Calculated properties

MACE-MPA-0 (machine-learned potential) predicts that AgVS2 (P6_3/mmc) has a second-order elastic constant C44 of 24.12 GPa, a Poisson's ratio (Voigt–Reuss–Hill average) of 0.265, a longitudinal acoustic velocity (polycrystalline average) of 4.355 km s⁻¹, an isotropic aggregate VS of 2.463 km s⁻¹ and a Debye temperature derived from elastic moduli of 314.4 K.
Stillinger-Weber (force field) gives Cd3Hg4STe6 (R3m) a polycrystalline shear modulus in the Voigt-Reuss-Hill approximation of 18.05 GPa, a Young's modulus E in the Hill approximation of 47.75 GPa, a second-order elastic constant C11 of 71.03 GPa, a second-order elastic constant C12 of 32.74 GPa, a second-order elastic constant C13 of 30.67 GPa and a second-order elastic constant C33 of 74.59 GPa.
DFT-PBEsol gives Pb2CdSTe2 (I4/mmm) a volume per atom of 30 Å3/atom.
DFT-PBEsol predicts that NbPt (Pmma) has a density of states N(E) averaged over approximately EF ± 0.2 eV of 0.833 states/eV per atom and an average band velocity magnitude at EF of 4.139 10⁵ m/s.